C5As4 in R3c, rhombohedral / r2SCAN meta-GGA (remark: doubtful: it includes the strain energy of another functional's geometry) / E_f 1.33 eV/atom
Zr4Te7Se in P3m1, trigonal / r2SCAN+D3(BJ) / E_f -1.12 eV/atom
SrAl2O4 in C2 / AM05 / E_f -3.00 eV/atom; vs measured: SrAl2O4 (α, P21): formation enthalpy = -2338.9 kJ/mol (298 K)
MgGaAlS2Te2 in P1, triclinic / SevenNet-0 (machine-learned potential) / E_f -0.80 eV/atom
BaPd2Al3 in P6/mmm, hexagonal / HSE06 hybrid DFT (remark: doubtful: it includes the strain energy of another functional's geometry) / E_f -0.70 eV/atom
InSnSb in P3m1 / rev-vdW-DF2 / E_f -0.02 eV/atom
Sr2Y in I4/mmm, tetragonal / HSE06 hybrid DFT (remark: doubtful: it includes the strain energy of another functional's geometry) / E_f 0.25 eV/atom
Na2ZnSnSe3S in Cm / DFT (PBEsol) / E_f -0.70 eV/atom
TiIn3 in I4/mmm, tetragonal / r2SCAN+D3(BJ) / E_f -0.15 eV/atom
SrAlSi2 in P-3m1 / DFT (PBEsol) / E_f -0.34 eV/atom
KH3N3C3O3Cl in R3m, rhombohedral / DFT (PBEsol) (remark: doubtful: it relaxed to a cell whose proportions differ from the given one's by over 8%) / E_f -0.90 eV/atom
BaSrW2O8 in I-4, tetragonal / HSE06 hybrid DFT / E_f -2.68 eV/atom